{"formula": "gas-phase reaction Ta(NtBu)H(NEt2)2 → Ta(NtBu)(NEt2) + HNEt2", "xc": "ωB97M(2)//PBE0-D3(BJ)", "remark": "not checked against measurements", "reaction enthalpy at 298 K [kJ/mol]": 339.4}
{"formula": "amorphous indium-zinc oxide (1:1 In:Zn)", "case": "O atom (bonded to 1 In and 2 Zn; 3.95 Å from the defect) at interstitial H (charge -1; as a hydroxyl; nearest metals Zn at 2.7 Å, In at 2.7 Å, In at 2.8 Å, Zn at 2.8 Å and In at 3.0 Å)", "xc": "HSE06 on r²SCAN geometries", "remark": "such values missed their lab check; a learned potential made the glass; it may ionize in a larger cell; metals trap two of the electrons, and in HSE06 such forms are almost never as stable as charge +1; includes a lasting rearrangement of the glass", "quadrupole coupling C_Q of ¹⁷O [MHz]": 3.53}
{"formula": "gaseous SiMe2Et", "case": "name: ethyldimethylsilicon", "xc": "ωB97M-V//ωB97X-D3(BJ)", "change in the cation's energy on relaxing from the neutral's geometry [eV]": -1.04, "change in the anion's energy on relaxing from the neutral's geometry [eV]": -0.56}
{"formula": "the aqueous conversion of [MoO2(H2PO4)2(OH)(H2O)]⁻ (distorted octahedral, singlet, ligand bound by 2 phosphoryl O, protonated at phosphoryl O ×4) to [MoO2(HPO4)(H2PO4)(H2O)]⁻ (octahedral, singlet, ligand bound by 3 phosphoryl O, protonated at phosphoryl O ×3)", "case": "balanced by liquid water; ligand, in any protonation state: phosphate", "xc": "PBE0-D3(BJ)/SMD//B3LYP-D4 with no outer waters", "remark": "not checked against measurements", "standard Gibbs energy change at 25 °C [kJ/mol]": -6.0}
{"formula": "amorphous InGaZnO₄ with a low mass density of 5.53 g cm⁻³", "case": "Zn atom (bonded to 4 O; to 3 O without the defect; 2.54 Å from the defect) at interstitial H (charge -1; as a hydroxyl; nearest metals Zn at 2.5 Å, Zn at 2.5 Å, In at 2.6 Å, Ga at 2.7 Å and Ga at 2.9 Å)", "xc": "LAK on r²SCAN geometries", "remark": "such values missed their lab check; a learned potential made the glass; metals trap two of the electrons, and in HSE06 such forms are almost never as stable as charge +1", "quadrupole coupling C_Q of ⁶⁷Zn [MHz]": -32.1}
{"formula": "W", "sg": "Im-3m", "case": "F trapped at a vacancy, vacancies in equilibrium, under 1 bar of F2, if no compound forms", "xc": "RPBE on rescaled r²SCAN geometries", "remark": "not checked against measurements", "log10 of the solubility in F atoms per host atom (100 °C)": -36.7, "log10 of the solubility in F atoms per host atom (400 °C)": -21.6, "log10 of the solubility in F atoms per host atom (800 °C)": -14.6}
{"formula": "gas-phase dissociative ionization e⁻ + YCl2(NHMe) → YCl(NHMe) + Cl⁺ + 2 e⁻", "xc": "CCSD(T)//ωB97X-D3(BJ)", "remark": "not checked against measurements", "thermochemical threshold energy at 0 K [eV]": 18.28}
{"formula": "MeCHO adsorbed on Si(100)-(2×1), with one OH and one H on each dimer, and every OH on the same side of the row", "case": "coverage 0.85 per nm², intact", "xc": "r²SCAN+rVV10", "remark": "at best metastable, as a reacted form is lower in r2SCAN+rVV10", "shortest hydrogen bond (O-H···O, from the surface's H to the acceptor) [Å]": 1.68, "largest change in C-O bond length on adsorption [Å]": 0.012, "largest change in C-C bond length on adsorption [Å]": -0.009, "largest change in C-H bond length on adsorption [Å]": -0.009}